Mo(110), with half a layer of O in threefold hollows (2×1), surface Mo atom (bonded to H, O and 10 Mo, and to Si of the adsorbate; 1.0 Å below the adsorbate-free surface's top heavy atom; one of 2 alike) beside intact adsorbed Si2H6, coverage 0.89 per nm² / r2SCAN on r2SCAN+rVV10 geometries (remark: partly dissociated, with a bond stretched by over 18%) / Bader charge of Mo (ground state): 0.46 e / Bader charge of Mo (with the core hole, counting its charge): -0.02 e